DFT results

PET-MAD-S 1.6 (machine-learned potential) run on Ba2Cd2Cu4ZnHg [C222] finished: formation energy = -0.12 eV per atom
PBEsol run on Ag1 H6 Rh1 Zn1 [F4̄3m] finished: formation energy = 0.07 eV per atom
vdW-DF run on HfV2S4Se2 [P-3m1] finished: formation energy = -1.26 eV per atom
WC run on Al1 P1 S2 Se2 [C2] finished: formation energy = -0.46 eV per atom